Simulation summary

Crystal; Symmetry; System; Method; Remark; Result
isolated neutral Lu–Ir atom pair; -; lowest-energy electronic solution found; scalar-relativistic r2SCAN; -; "energy of the next electron configuration found above the lowest (0.45 Å apart) 0.05 eV; energy of the next electron configuration found above the lowest (0.5 Å apart) 0.25 eV; energy of the next electron configuration found above the lowest (0.6 Å apart) 0.11 eV; energy of the next electron configuration found above the lowest (0.7 Å apart) 0.17 eV; energy of the next electron configuration found above the lowest (0.8 Å apart) 0.17 eV; energy of the next electron configuration found above the lowest (0.9 Å apart) 0.06 eV"
hydroxylated α-cristobalite SiO2(101) with 4.9 single silanols per nm²; -; "reaction O-BCl2* + H2O → O-BCl(OH)* + HCl (co-reactant's ligand exchange; following O-H* + BCl3 → O-BCl2* + HCl; the grafted B is bonded to one O of the surface), surface supercell of 1.63 nm²"; transition-state theory on RPBE//r2SCAN+rVV10; r2SCAN+rVV10 missed its lab check on barriers; "log10 of the rate of crossing the barrier in s⁻¹ (from the gas at 1 Torr, per free site, 100 °C) 0.2; log10 of the rate of crossing the barrier in s⁻¹ (from the gas at 1 Torr, per free site, 200 °C) 0.2; log10 of the rate of crossing the barrier in s⁻¹ (from the gas at 1 Torr, per free site, 300 °C) 0.2; log10 of the rate of crossing the barrier in s⁻¹ (from the gas at 1 Torr, per free site, 400 °C) 0.3; log10 of the rate constant of crossing the barrier in s⁻¹ (from the adsorbed state, 100 °C) 7.7; log10 of the rate constant of crossing the barrier in s⁻¹ (from the adsorbed state, 200 °C) 8.6"
amorphous HfO2 with 6.7 F/nm²; -; top Hf atom (originally bonded to 5 F and 1 O) carrying 1 OCH3 (the surface has 1 F fewer), cell area 1.19 nm²; r2SCAN+rVV10; "one patch of a glass that a learned potential made; the surface is metastable, as it has a lower form"; "Bader charge of the Hf atom 2.79 e; total Bader charge of the ligands -0.65 e; outward displacement of the Hf atom 0.02 Å; length of the Hf atom's shortest bond to the surface 1.97 Å; number of the Hf atom's remaining bonds to the surface 4"
LaRhIn5; P4/mmm, #123; at the r2SCAN equilibrium geometry; PBEsol; -; "ballistic conductance per area (across the (001) plane) 0.369 ×10¹⁵ S/m²; ballistic conductance per area (across the (100) plane) 0.443 ×10¹⁵ S/m²; ballistic conductance per area (across the (110) plane) 0.474 ×10¹⁵ S/m²; ballistic conductance per area (across the (101) plane) 0.432 ×10¹⁵ S/m²; ballistic conductance per area (across the (111) plane) 0.455 ×10¹⁵ S/m²"
B4 ZnO; -; substitutional Ga on the Zn site, charge state +1, free-carrier scattering neglected, defect concentration 1 × 10²⁰ cm⁻³; HSE06 (partly with r2SCAN force constants) + T-matrix and Boltzmann transport; "the same calculation in r2SCAN missed its lab check on dopants that give free carriers; the longest shear waves are probably too slow"; "mean phonon-defect scattering rate from the mass change alone (0.5 THz) 4.8e-05 ns⁻¹; mean phonon-defect scattering rate from the mass change alone (1 THz) 0.00074 ns⁻¹"
substitutional N at the O site in a-InGaZnO with In:Ga:Zn = 5:1:3; -; O site originally coordinated by two Zn at 1.91 and 1.98 Å and two In at 2.16 and 2.23 Å; r2SCAN; "a learned potential made the glass; not checked against measurements, and a related check on crystals missed; one site in one model"; "reaction energy of filling the O vacancy (negative if favourable) (from ½N2, charge 0 when empty and -1 when filled, Fermi level at the conduction band minimum) 0.02 eV; reaction energy of filling the O vacancy (negative if favourable) (from ½N2, charge +2 when empty and -1 when filled, Fermi level at the conduction band minimum) 1.16 eV"
the gas-phase reaction SiHMe(OEt)2 → SiH2Me(OEt) + MeCHO; -; -; transition-state theory on ωB97M-V//PBE0-D3(BJ); not checked against measurements; "log10 of the high-pressure rate constant in s⁻¹ (200 °C) -18.1; log10 of the high-pressure rate constant in s⁻¹ (300 °C) -12.6; log10 of the high-pressure rate constant in s⁻¹ (400 °C) -8.8"
clean GaN(10-10); -; band of the O-H stretch of OH bonded to Ga (one mode per cell) at the reacting site after the step H2O(g) → OH* + H* (at two bonded surface atoms (bare Ga and bare N)), simulation cell of 1.3 nm²; r2SCAN+rVV10; the product may have lower forms; "harmonic wavenumber 3751 cm-1; anharmonic wavenumber (Morse estimate) 3562 cm-1; harmonic wavenumber with D in place of H 2731 cm-1"